compound & symmetry & system & functional & remark & result \\
\hline
rhombohedral LaFeO3 & R-3c & +2% uniaxial strain along [11-20] & optB88-vdW & doubtful: the cells may differ in a second way, such as a distortion that only some of them made, so their differences needn't come from the stated change & density of states within about 0.2 eV of the Fermi level 0.707 states/eV per atom; spin polarisation near the Fermi level -54.61 % \\
ScAu$_4$Sn & F$\bar{4}$3m & - & HSE12 & - & density of states within about 0.2 eV of the Fermi level 0.381 states/eV per atom \\
Co$_2$Rh$_2$NiAg & Amm2 & keeping the Co$_2$Cu$_2$NiAg lattice & BEEF-vdW & - & density of states within about 0.2 eV of the Fermi level 1.098 states/eV per atom; spin polarisation near the Fermi level -44.61 %; largest spin moment on one atom 1.790 μB \\
WV$_2$O$_6$ & C2 & non-spin-polarized & r2SCAN & - & density of states within about 0.2 eV of the Fermi level 0.589 states/eV per atom \\
CoCuAuNi$_2$ & P4mm & biaxially strained by +1.6% in the (001) plane & PBEsol & - & density of states within about 0.2 eV of the Fermi level 0.979 states/eV per atom; spin polarisation near the Fermi level -58.12 %; largest spin moment on one atom 1.809 μB; energy relative to the unstrained cell 1.996 meV/atom; mean in-plane stress, positive in tension 1.368 GPa \\
Zr$_3$AlN & Cmcm & uniaxial [010] strain of +1% & LDA & - & density of states within about 0.2 eV of the Fermi level 0.651 states/eV per atom; energy relative to the unstrained cell 0.906 meV/atom; uniaxial stress, positive in tension 1.593 GPa \\
Sc$_6$RuSe$_2$ & P$\bar{6}$2m & - & LDA & - & density of states within about 0.2 eV of the Fermi level 1.020 states/eV per atom \\
TbPtP & F-43m & - & PBEsol+U+SOC & - & density of states within about 0.2 eV of the Fermi level 0.011 states/eV per atom; largest spin moment on one atom 5.870 μB; largest orbital moment on one atom, in size 1.069 μB \\
Mo$_2$CrNiN & P4/mmm & - & MN15-L & - & density of states within about 0.2 eV of the Fermi level 0.939 states/eV per atom \\
Cr$_2$PdTe$_6$ & P$\bar{3}$1m & under 2 GPa & PBEsol+SOC & - & density of states within about 0.2 eV of the Fermi level 0.434 states/eV per atom; largest spin moment on one atom 2.608 μB; largest orbital moment on one atom, in size 0.012 μB \\
Co2Rh3Pt2 & C2/m & - & r2SCAN & - & density of states within about 0.2 eV of the Fermi level 1.059 states/eV per atom; spin polarisation near the Fermi level -14.22 %; largest spin moment on one atom 2.259 μB \\
1T-TiSe2 & P-3m1 & +1.5% uniaxial strain along [1-100] & MS2 & - & density of states within about 0.2 eV of the Fermi level 0.209 states/eV per atom; mean Fermi velocity 3.058 10⁵ m/s \\
C40 TaSi$_2$ & P6$_4$22 & +2% [11$\bar{2}$0] uniaxial strain, lateral dimensions fixed & PBEsol & - & density of states within about 0.2 eV of the Fermi level 0.362 states/eV per atom; energy relative to the unstrained cell 6.527 meV/atom; uniaxial stress, positive in tension 7.200 GPa \\
Co$_3$Ga & Cmcm & ferromagnetically ordered & r2SCAN & - & density of states within about 0.2 eV of the Fermi level 0.474 states/eV per atom; spin polarisation near the Fermi level -30.77 %; largest spin moment on one atom 1.815 μB \\
Ru$_3$Sn$_4$ & R$\bar{3}$m & - & r2SCAN & - & density of states within about 0.2 eV of the Fermi level 0.552 states/eV per atom; shear modulus (Hill average) 51.41 GPa; Young's modulus (Hill average) 138.6 GPa; elastic constant C11 224.8 GPa; elastic constant C12 109.8 GPa; elastic constant C13 116.5 GPa \\
SrWAs$_3$ & C2/m & - & rMS-RPBEl & - & density of states within about 0.2 eV of the Fermi level 0.398 states/eV per atom \\
YCrFeCoC & Pmmm & -4.5% biaxial strain in the (001) plane & r2SCAN & - & density of states within about 0.2 eV of the Fermi level 0.741 states/eV per atom; spin polarisation near the Fermi level -59.10 %; largest spin moment on one atom 2.223 μB \\
ZrTa6Nb2 & P-3m1 & - & SCAN+rVV10 & - & density of states within about 0.2 eV of the Fermi level 1.304 states/eV per atom \\
elpasolite Cs$_2$KCoF$_6$ & - & - & PBEsol & - & density of states within about 0.2 eV of the Fermi level 0.828 states/eV per atom; spin polarisation near the Fermi level -100 %; largest spin moment on one atom 3.091 μB \\
MgZrBi & P4/nmm & - & r2SCAN & - & density of states within about 0.2 eV of the Fermi level 0.300 states/eV per atom; shear modulus (Hill average) 37.61 GPa; Young's modulus (Hill average) 95.07 GPa; elastic constant C11 106.2 GPa; elastic constant C12 51.10 GPa; elastic constant C13 37.80 GPa \\
MoZrSe$_3$Te & Pm & - & LDA & - & density of states within about 0.2 eV of the Fermi level 0.664 states/eV per atom \\
CoCu$_4$In & F$\bar{4}$3m & biaxially strained by +0.8% in the (001) plane & r2SCAN & doubtful: the average over energy may be far from the value at the Fermi level itself, and can even change the other way & density of states within about 0.2 eV of the Fermi level 0.827 states/eV per atom \\
Nb$_3$TiB$_2$Sn$_2$ & P3m1 & keeping the Nb$_3$TiC$_2$Sn$_2$ lattice & r2SCAN & - & density of states within about 0.2 eV of the Fermi level 0.437 states/eV per atom; shear modulus (Hill average) 98.35 GPa; Young's modulus (Hill average) 249.4 GPa; elastic constant C11 272.5 GPa; elastic constant C12 120.3 GPa; elastic constant C13 129.8 GPa \\
BaRh$_3$Sn$_2$ & P6/mmm & biaxially strained by -3% in the (11$\bar{2}$0) plane & HSE06 & doubtful & density of states within about 0.2 eV of the Fermi level 0.241 states/eV per atom; energy relative to the unstrained cell 31.27 meV/atom \\
AuCu & Pm$\bar{3}$m & biaxially strained by +2.4% in the (001) plane & SG4 & - & density of states within about 0.2 eV of the Fermi level 0.307 states/eV per atom; mean Fermi velocity 10.48 10⁵ m/s; mean in-plane stress, positive in tension 0.067 GPa \\
Cd2LaRh & Cmcm & +3% uniaxial strain along [010], other dimensions held & PBEsol & - & density of states within about 0.2 eV of the Fermi level 0.567 states/eV per atom; energy relative to the unstrained cell 8.277 meV/atom; uniaxial stress, positive in tension 3.997 GPa \\
TiIrGe & P$\bar{6}$m2 & - & LDA (VWN) & - & density of states within about 0.2 eV of the Fermi level 0.679 states/eV per atom; mean Fermi velocity 4.158 10⁵ m/s \\
RhCo3C & Pm-3m & - & SCAN+rVV10 & - & density of states within about 0.2 eV of the Fermi level 0.763 states/eV per atom; spin polarisation near the Fermi level -64.55 %; largest spin moment on one atom 1.830 μB \\
Ce$_2$Rh$_3$Al & R$\bar{3}$m & - & PBEsol+SOC & - & density of states within about 0.2 eV of the Fermi level 1.500 states/eV per atom \\
Ta$_4$CrMo & Amm2 & - & TM & - & density of states within about 0.2 eV of the Fermi level 0.879 states/eV per atom \\
CoNiGe$_2$Si$_2$ & R3m & +3% biaxial strain parallel to (0001), zero out-of-plane strain & vdW-DF2 & - & density of states within about 0.2 eV of the Fermi level 0.318 states/eV per atom \\
AuCuO$_2$ & R$\bar{3}$m & - & HSE06 & - & density of states within about 0.2 eV of the Fermi level 0.315 states/eV per atom; mean Fermi velocity 4.784 10⁵ m/s \\